Formula  System  Method  Remark  ¹⁷O NMR quadrupolar coupling parameter C_Q [MHz]
amorphous InGaZnO4  O atom (bonded to 2 In, 1 Ga and 1 Zn; 3.31 Å from the defect) at an O vacancy holding two H (charge 0; as two H on metals; the missing O was bonded to 3 In and 1 Ga; nearest metals Ga at 1.7 Å, In at 2.1 Å, In at 2.3 Å, In at 2.6 Å and Zn at 3.4 Å)  LAK on r²SCAN geometries  such values missed their lab check; a learned potential made the glass  2.14